Crystal  Space group  Functional  Remark  Lowest photon energy with direct absorption coefficient α_dir ≥ 1 μm⁻¹ [eV]  Computed offset of the absorption onset above the band gap [eV]  Lowest photon energy with direct absorption coefficient α_dir ≥ 10 μm⁻¹ [eV]  Direct-transition absorption coefficient α(589 nm) [per μm]  Maximum theoretical PV efficiency for a 0.5-micrometer-thick absorber (direct absorption only) [%]
CuNa4KO2Se  P4/mmm  r2SCAN shifted to the HSE06 gap  -  3.13  0.32  4.23  0.00  3.3
Nb3BiO9  P21/m  r2SCAN shifted to the HSE06 gap  -  3.60  0.17  4.05  0.00  0.9
TlYS2O8  C2/m  r2SCAN shifted to the HSE06 gap  -  6.97  0.19  7.13  0.00  0.0
AlBiO3  Pnma  r2SCAN shifted to the HSE06 gap  -  3.68  0.21  4.13  0.00  0.6
bismuthyl nitrate  Aem2  r2SCAN shifted to the HSE06 gap+SOC  -  4.10  0.29  4.39  0.00  0.0
AlMg2BiO6  R3  r2SCAN shifted to the HSE06 gap  -  3.18  0.12  3.65  0.00  2.8
ZnCu2B2O6  P21/c  r2SCAN shifted to the HSE06 gap  -  4.05  0.07  4.11  0.00  0.0
ZrThGe2O8  I-4m2  r2SCAN shifted to the HSE06 gap  -  6.05  0.42  6.60  0.00  0.0
SnZrKF7  Pmna  r2SCAN shifted to the HSE06 gap  -  5.45  0.22  5.93  0.00  0.0
TaFeMg2O6  R3  r2SCAN+U shifted to the HSE06 gap  -  4.16  0.15  4.27  0.00  0.0
PaKTeO6  P-31c  r2SCAN shifted to the HSE06 gap  -  4.60  0.07  5.35  0.00  0.0
Pb2MgPuO8  Cmmm  r2SCAN shifted to the HSE06 gap  -  2.94  0.29  3.77  0.00  4.6
BiYBr6  C2  r2SCAN shifted to the HSE06 gap+SOC  -  3.30  0.07  3.34  0.00  2.2
C9H13NO2S  P21  r2SCAN+rVV10 shifted to the HSE06 gap  -  5.03  0.00  5.08  0.00  0.0
C16H6CoN10  P21/c  r2SCAN+rVV10 shifted to the HSE06 gap  -  3.53  0.09  3.96  0.00  0.9
OsO4  I-42m  r2SCAN+rVV10 shifted to the HSE06 gap  -  4.77  0.25  4.89  0.00  0.0
C13H11ClN2O7  P-1  r2SCAN+rVV10 shifted to the HSE06 gap  -  3.79  0.06  4.09  0.00  0.3
In3O3(PO4)  R3m  r2SCAN shifted to the HSE06 gap  -  4.11  0.27  5.24  0.00  0.0
NiMg2O3  P-3m1  r2SCAN+U shifted to the HSE06 gap  -  5.34  0.26  5.67  0.00  0.0
C13H20BNO2  P-1  r2SCAN+rVV10 shifted to the HSE06 gap  -  5.15  0.08  5.24  0.00  0.0
Sm2BaO4  Pnma  r2SCAN shifted to the HSE06 gap  4f levels left out  5.13  0.50  6.06  0.00  0.0
CdMg3Cl8  R-3m  r2SCAN+rVV10 shifted to the HSE06 gap  -  5.92  0.30  6.84  0.00  0.0
NaNd(SO4)2·H2O  P3121  r2SCAN shifted to the HSE06 gap  4f levels left out  8.18  0.39  8.30  0.00  0.0
CdRb2I2Cl2  I4/mmm  r2SCAN shifted to the HSE06 gap+SOC  -  3.33  0.23  4.50  0.00  2.2